Calculated properties

NbSnPtTe6 (R3), +2% biaxial strain in the (0001) plane by v2-sregTM => density of electronic states g(E) within roughly 0.2 eV on either side of the Fermi level 0.447 states/eV per atom
VCo (Pm-3m), +1.5% uniaxial strain along [111] by DFT-PBEsol => density of electronic states g(E) within roughly 0.2 eV on either side of the Fermi level 1.072 states/eV per atom, mean Fermi velocity ⟨vF⟩ 2.595 10⁵ m/s, spin polarization near the Fermi level 68.16 %, maximum atom-resolved spin moment 1.189 μB, magneto-crystalline anisotropy energy per atom (positive values indicate an easy axis) 0.001 meV per atom, uniaxial magnetocrystalline anisotropy constant Ku (positive for easy axis) 0.016 MJ/m³
1T-PdSe2, initial structure: 1T (octahedral) by DFT (LDA) => density of electronic states g(E) within roughly 0.2 eV on either side of the Fermi level 0.419 states/eV per atom, mean Fermi velocity ⟨vF⟩ 5.575 10⁵ m/s
Ni2Pd2Pt3 (I4mm, No. 107), constrained to the Co2Pt3Ni2 lattice by DFT-PBEsol => density of electronic states g(E) within roughly 0.2 eV on either side of the Fermi level 1.572 states/eV per atom, spin polarization near the Fermi level -14.11 %, maximum atom-resolved spin moment 0.578 μB
CoGePdSi3 (R3m, No. 160) by DFT-PBEsol => density of electronic states g(E) within roughly 0.2 eV on either side of the Fermi level 0.215 states/eV per atom, polycrystalline shear modulus in the Voigt-Reuss-Hill approximation 40.94 GPa, E_Hill 112.6 GPa, stiffness matrix element C11 217.7 GPa, stiffness matrix element C12 106.7 GPa, stiffness matrix element C13 132.8 GPa
Ga2AlPTe3 (Cm), on the lattice of Ga2AlPSe3 by TM => density of electronic states g(E) within roughly 0.2 eV on either side of the Fermi level 0.053 states/eV per atom
MgPt2 (Fd-3m, No. 227) by DFT (LDA) => density of electronic states g(E) within roughly 0.2 eV on either side of the Fermi level 0.674 states/eV per atom
HgPb2S3 (I4/mmm, No. 139) by DFT-PBEsol => density of electronic states g(E) within roughly 0.2 eV on either side of the Fermi level 0.114 states/eV per atom
Co5FeGa2 (I4/mmm, No. 139), uniaxial strain ε = -1% along [100] by DFT-PBEsol => density of electronic states g(E) within roughly 0.2 eV on either side of the Fermi level 0.891 states/eV per atom, spin polarization near the Fermi level -55.52 %, maximum atom-resolved spin moment 2.679 μB, energy relative to the unstrained structure 0.666 meV per atom, uniaxial stress σ (positive in tension) -1.846 GPa
Ge3Pb5 (Fmm2) by DFT-r2SCAN => density of electronic states g(E) within roughly 0.2 eV on either side of the Fermi level 0.217 states/eV per atom
Ga2Pt4ScTa (P-6m2, No. 187) by HISS => density of electronic states g(E) within roughly 0.2 eV on either side of the Fermi level 0.309 states/eV per atom
Hf2Cu2GeSiSb2 (P-4m2) by DFT-HSE06 => density of electronic states g(E) within roughly 0.2 eV on either side of the Fermi level 0.121 states/eV per atom, polycrystalline shear modulus in the Voigt-Reuss-Hill approximation 59.27 GPa, E_Hill 150.3 GPa, stiffness matrix element C11 197.9 GPa, stiffness matrix element C12 78.98 GPa, stiffness matrix element C13 78.27 GPa
FeTa7 (Im-3m, No. 229) by MS-B86bl => density of electronic states g(E) within roughly 0.2 eV on either side of the Fermi level 1.153 states/eV per atom
Ba4Pt (Pm-3m) by DFT (LDA) => density of electronic states g(E) within roughly 0.2 eV on either side of the Fermi level 0.783 states/eV per atom, polycrystalline shear modulus in the Voigt-Reuss-Hill approximation 10.19 GPa, E_Hill 27.37 GPa, stiffness matrix element C11 51.19 GPa, stiffness matrix element C12 18.18 GPa, stiffness matrix element C44 7.29 GPa
Hf5ZrO3 (R3) by MS-B86bl => density of electronic states g(E) within roughly 0.2 eV on either side of the Fermi level 0.234 states/eV per atom
Co2NiRh (Pmm2, No. 25), -0.75% (001) biaxial strain by DFT-r2SCAN => density of electronic states g(E) within roughly 0.2 eV on either side of the Fermi level 0.621 states/eV per atom, mean Fermi velocity ⟨vF⟩ 3.898 10⁵ m/s, spin polarization near the Fermi level -46.50 %, maximum atom-resolved spin moment 1.998 μB